DFT results

trigonal Hg2STe (P3m1) by PET-OMat-S (machine-learned potential) → average volume per atom 31.9 Å³/atom